{"compound": "monoclinic Ba2Cd(HPO4)2(H2PO4)2", "space_group": "P21/c", "method": "hybrid DFT (HSE06)", "theoretical band gap [eV]": 6.59}
{"compound": "monoclinic Cs2VOF4·H2O", "space_group": "C2/c", "method": "r2SCAN+U", "theoretical band gap [eV]": 2.36}